At the DFT (PBEsol) level, PtInAl in F-43m, cubic shows a unit cell dimension a of 6.157 Å, a crystallographic density D_x of 9.589 g cm⁻³, a mean nearest-neighbour distance of 2.666 Å, a smallest first-neighbour distance of platinum of 2.666 Å and a distance from Pt to its farthest first-shell neighbor of 2.666 Å.
At the MACE-MPA-0 (machine-learned potential) level, FeRe2CSn in P4/mmm, tetragonal (remark: not the ground state) shows a ΔH_f of 0.29 eV/atom.